First-principles data

When trigonal Li$_2$Ag$_4$S$_3$ (space group P$\bar{3}$m1) is calculated with MACE-MPA-0 (machine-learned potential) (remark: doubtful: it includes the strain energy of another functional's geometry), the formation energy is -0.28 eV atom⁻¹.